Computed values

Task: estimate the DFT-r2SCAN result for the Hf-Pt-Ag compound HfPt2Ag (No. 139).
Answer: lattice constant a 4.099 Å, lattice constant c 7.890 Å, density 16.95 g/cm³ and mean distance to the nearest neighbour 2.844 Å

Task: estimate the OFR2 result for the hafnium titanium gallium antimonide HfTi3Ga4Sb4 (No. 107).
Answer: volume 19.3 Å³ per atom

Q: What does DFT-PBEsol give for Al5PAs4 (No. 82)?
A: The elastic constant C13 is 56.69 GPa, the elastic constant C33 is 111.7 GPa, the elastic constant C44 is 52.95 GPa, the Poisson's ratio (Hill average) is 0.270, the Vickers hardness (empirical estimate) is 6.148 GPa and the longitudinal speed of sound in a polycrystal is 6.112 km/s.

Task: estimate the GAM result for the Ti-Rh-Ni compound TiRh2Ni (No. 123).
Answer: calculated band gap 0.00 eV

Q: What does DFT-r2SCAN give for the cadmium mercury zinc sulfide Cd2HgZn2S5 (No. 160)?
A: The lowest optical phonon at the zone centre (negative if imaginary) is 23.63 cm⁻¹.

Q: What does DFT-PBEsol give for NiAs-type MgSe (P63/mmc) (+0.75% biaxial strain in the (0001) plane)?
A: The lowest optical phonon at the zone centre (negative if imaginary) is 124.3 cm⁻¹, the mean lattice thermal conductivity at 300 K is 4.499 W/(m K), the lattice thermal conductivity across the c axis at 300 K is 3.904 W/(m K), the lattice thermal conductivity along the c axis at 300 K is 5.689 W/(m K) and the mean lattice thermal conductivity at 300 K with a single isotope of each element is 4.628 W/(m K).

Task: estimate the HSE12 result for Ba2AuCu2 (R-3m).
Answer: volume 34.6 Å³ per atom

Q: What does SevenNet-0 (machine-learned potential) give for Co3PtN (Pm-3m) (-2% biaxial strain in the (001) plane)?
A: The energy relative to the unstrained cell is 11.46 meV/atom and the mean in-plane stress, positive in tension is -9.080 GPa.